{"formula": "ScNi2Ga", "sg": "Fm-3m", "case": "(110) surface, 6.3 Å film", "xc": "HSE12s", "remark": "doubtful: it includes the strain energy of another functional's geometry", "surface energy [J/m2]": 1.49}
{"formula": "Ta10Nb3", "sg": "P-1", "case": "(010) surface, 10.8 Å film", "xc": "SG4", "remark": "doubtful: it includes the strain energy of another functional's geometry", "surface energy [J/m2]": 2.99}
{"formula": "AgCa₂GaN", "sg": "P2₁/m, #11", "case": "(001) face, 22.1-Å-thick slab", "xc": "PBEsol", "surface energy [J/m2]": 0.59}
{"formula": "Au₄CuPd₃", "sg": "C2/m, #12", "case": "(010) face, 6.0-Å-thick slab", "xc": "HISS", "remark": "doubtful: it includes the strain energy of another functional's geometry", "surface energy [J/m2]": 1.27}
{"formula": "BP₂Ru₃Sc₃", "sg": "P6̄2m, #189", "case": "(101̄0) face, 11.3-Å-thick slab", "xc": "HSE12s", "remark": "doubtful: it includes the strain energy of another functional's geometry", "surface energy [J/m2]": 2.35}
{"formula": "Pd₄Si₂Sr", "sg": "P4₂/mnm, #136", "case": "(001) face, 5.6-Å-thick slab", "xc": "r2SCAN+SOC", "remark": "doubtful: it includes the strain energy of another functional's geometry", "surface energy [J/m2]": 1.32}
{"formula": "AuPt₃", "sg": "Pmmm, #47", "case": "(110) face, 9.1-Å-thick slab", "xc": "PBEsol", "surface energy [J/m2]": 1.61}
{"formula": "Co2Ni8Zn", "sg": "C2/m", "case": "(001) surface, 10.6 Å film", "xc": "r²SCAN", "surface energy [J/m2]": 2.67}
{"formula": "MnTa₂W", "sg": "P4/mmm, #123", "case": "(110) face, 11.0-Å-thick slab", "xc": "WC", "remark": "doubtful: it includes the strain energy of another functional's geometry", "surface energy [J/m2]": 3.16}
{"formula": "Hf₅N₅Ti", "sg": "C2/m, #12", "case": "(100) face, 9.4-Å-thick slab", "xc": "PBEsol", "surface energy [J/m2]": 3.15}
{"formula": "Ag₅Au", "sg": "P6̄2m, #189", "case": "(101̄0) face, 8.6-Å-thick slab", "xc": "EAM (force field)", "surface energy [J/m2]": 1.04}
{"formula": "ε-FeSi-type nickel monosilicide", "case": "(001) face, 11.2-Å-thick slab", "xc": "BLYP", "remark": "doubtful: it includes the strain energy of another functional's geometry", "surface energy [J/m2]": 0.02}
{"formula": "Mg₃MnO₄", "sg": "I4/mmm, #139", "case": "(100) face, 8.5-Å-thick slab", "xc": "rigid-ion Morse (force field)", "remark": "not the ground state", "surface energy [J/m2]": 1.05}
{"formula": "Sc₂TiZn₃", "sg": "P4/mmm, #123", "case": "(110) face, 13.7-Å-thick slab", "xc": "PET-MAD-S 1.6 (machine-learned potential)", "surface energy [J/m2]": 1.60}
{"formula": "HgPSb", "sg": "P3m1, #156", "case": "(112̄0) face, 7.7-Å-thick slab", "xc": "PBEsol+D3", "remark": "doubtful: it includes the strain energy of another functional's geometry", "surface energy [J/m2]": 0.78}
{"formula": "ScPtSn", "sg": "F-43m", "case": "(110) surface, 11.2 Å film", "xc": "BEEF-vdW", "surface energy [J/m2]": 1.17}
{"formula": "NTiZr₂", "sg": "Immm, #71", "case": "(100) face, 9.9-Å-thick slab", "xc": "LDA", "remark": "doubtful: it includes the strain energy of another functional's geometry", "surface energy [J/m2]": 2.49}
{"formula": "BNi₆Sc₂", "sg": "Fm3̄m, #225", "case": "(111) face, 17.3-Å-thick slab", "xc": "PBEsol", "surface energy [J/m2]": 1.82}
{"formula": "Mo₈TaW₂", "sg": "C2/m, #12", "case": "(001) face, 11.9-Å-thick slab", "xc": "r2SCAN+SOC", "remark": "doubtful: it includes the strain energy of another functional's geometry", "surface energy [J/m2]": 3.50}
{"formula": "BRbS₂", "sg": "R3̄c, #167", "case": "(112̄0) face, 7.9-Å-thick slab", "xc": "HISS+SOC", "remark": "doubtful: it includes the strain energy of another functional's geometry", "surface energy [J/m2]": 0.21}
{"formula": "LaPt4CuGa2", "sg": "R-3m", "case": "(11-20) surface, 10.6 Å film", "xc": "BEEF-vdW", "remark": "doubtful: it includes the strain energy of another functional's geometry", "surface energy [J/m2]": 1.15}
{"formula": "Al₃CuTi₂", "sg": "P6₃/mmc, #194", "case": "(101̄0) face, 13.3-Å-thick slab", "xc": "HSE06", "remark": "doubtful: it includes the strain energy of another functional's geometry", "surface energy [J/m2]": 1.78}
{"formula": "Pb₄SeSnTe₄", "sg": "R3̄m, #166", "case": "(112̄0) face, 4.5-Å-thick slab", "xc": "r²SCAN", "surface energy [J/m2]": 0.21}
{"formula": "VW₈", "sg": "I4/mmm, #139", "case": "(100) face, 9.4-Å-thick slab", "xc": "r²SCAN", "surface energy [J/m2]": 4.31}
{"formula": "N₃Sr₂Ta", "sg": "C2/c, #15", "case": "(001) face, 12.5-Å-thick slab", "xc": "PBEsol", "surface energy [J/m2]": 0.94}
{"formula": "silicon carbide (SiC)", "sg": "Amm2, #38", "case": "(010) face, 15.7-Å-thick slab", "xc": "LDA", "remark": "doubtful: it includes the strain energy of another functional's geometry", "surface energy [J/m2]": 2.45, "measured": "SiC (hexagonal, P63mc): mean surface energy = 3 J/m²"}
{"formula": "Ag₅Cu₄", "sg": "Fmm2, #42", "case": "(010) face, 17.6-Å-thick slab", "xc": "EAM (force field)", "surface energy [J/m2]": 0.99}
{"formula": "Ge₃MgSr", "sg": "Cmcm, #63", "case": "(001) face, 8.1-Å-thick slab", "xc": "PET-MAD-S 1.6 (machine-learned potential)", "surface energy [J/m2]": 0.73}
{"formula": "AgGeSc", "sg": "P6̄m2, #187", "case": "(112̄0) face, 8.6-Å-thick slab", "xc": "optPBE-vdW", "remark": "doubtful: it includes the strain energy of another functional's geometry", "surface energy [J/m2]": 1.22}
{"formula": "Bi₂SiTi₄", "sg": "I4/mcm, #140", "case": "(101) face, 8.9-Å-thick slab", "xc": "MACE-MPA-0 (machine-learned potential)", "surface energy [J/m2]": 1.33}
{"formula": "Hf2RuAu6", "sg": "C2/m", "case": "(001) surface, 12.4 Å film", "xc": "HSE06", "remark": "doubtful: it includes the strain energy of another functional's geometry", "surface energy [J/m2]": 1.46}
{"formula": "CaGaGeRh₂", "sg": "P4/nmm, #129", "case": "(100) face, 8.3-Å-thick slab", "xc": "r²SCAN", "surface energy [J/m2]": 1.35}